Simulation summary

NaNbN2 (space group R-3m), (0001) surface, ending in half a plane of Na over N / r2SCAN meta-GGA (remark: The ionisation energy lies outside the usual range, so it may be wrong) / Δz of surface Na (positive away from the slab center) -0.27 Å
(101) orthorhombic Sr3BCNCl2 surface (space group Pnma), terminated by half a layer of Sr over C, half a layer of Sr and Cl, from the bulk band edges / r2SCAN meta-GGA / electron affinity 0.86 eV